Simulation summary

Crystal & Case & Method & Remark & Result \\
\hline
N$_2$O on Si-CH$_3$-terminated α-cristobalite SiO$_2$(101) (4.9 Si-CH$_3$ per nm²) & adsorbed without dissociation, 0.61/nm² & ωB97M-V//r²SCAN+rVV10 & not checked against measurements; at best metastable, as a reacted form is lower in r2SCAN+rVV10 & E$_{ad}$ (negative values indicate attraction to the surface) -0.25 eV \\
MoO$_2$Cl$_2$ on Si-precovered Mo(110) (10.7 Si/nm²) & lateral cell area: 1.12 nm² & r²SCAN+rVV10//rev-vdW-DF2 & the same calculation in rev-vdW-DF2 missed its lab check on clean surfaces; an adsorbed state may be short-lived; it may split as it lands & E$_{ads}$ − E$_{ads}$(clean surface), positive if weaker 2.86 eV \\